{"formula": "ordered Hf₀.₅Zr₀.₅O₂", "sg": "Pc", "case": "O-site vacancy paired with Al incorporated on the Hf sublattice (V_O–Al_Hf), ordered alloy, lowest-energy configuration for each charge state", "xc": "DD-r2SCAN", "remark": "the supercell may bias an open shell's anisotropy; not checked against measurements", "slope of the formation energy with tensile biaxial strain in the (001) plane (charge 0) [meV/%]": 82, "slope of the formation energy with tensile strain under uniaxial stress along [100] (charge 0) [meV/%]": 8}
{"formula": "α-alumina", "sg": "R3̄c", "case": "Ir incorporated on the Al sublattice (Ir_Al), lowest-energy structure taken separately for each charge", "xc": "r²SCAN", "remark": "the supercell may bias an open shell's anisotropy; not checked against measurements", "slope of the formation energy with tensile biaxial strain in the (001) plane (charge +1, Fermi level at the valence band top) [meV/%]": -99, "slope of the formation energy with tensile strain under uniaxial stress along [100] (charge +1, Fermi level at the valence band top) [meV/%]": -35}
{"formula": "alpha-quartz SiO2", "sg": "P3221", "case": "interstitial F, in its lowest form at each charge", "xc": "DD-r2SCAN", "remark": "the supercell may bias an open shell's anisotropy; not checked against measurements", "slope of the formation energy with tensile biaxial strain in the (001) plane (charge 0) [meV/%]": -132, "slope of the formation energy with tensile strain under uniaxial stress along [100] (charge 0, minimum over orientations) [meV/%]": -95, "slope of the formation energy with tensile strain under uniaxial stress along [100] (charge 0, maximum over orientations) [meV/%]": -27}
{"formula": "magnesium oxide", "case": "B incorporated on the Mg sublattice paired with B incorporated on the Mg sublattice (B_Mg–B_Mg), lowest-energy structure taken separately for each charge", "xc": "DD-r2SCAN", "remark": "the supercell may bias an open shell's anisotropy; not checked against measurements", "slope of the formation energy with tensile biaxial strain in the (001) plane (charge -1, Fermi level at the valence band top, minimum over orientations) [meV/%]": -278, "slope of the formation energy with tensile biaxial strain in the (001) plane (charge -1, Fermi level at the valence band top, maximum over orientations) [meV/%]": 54, "slope of the formation energy with tensile strain under uniaxial stress along [110] (charge -1, Fermi level at the valence band top, minimum over orientations) [meV/%]": -132, "slope of the formation energy with tensile strain under uniaxial stress along [110] (charge -1, Fermi level at the valence band top, maximum over orientations) [meV/%]": 121}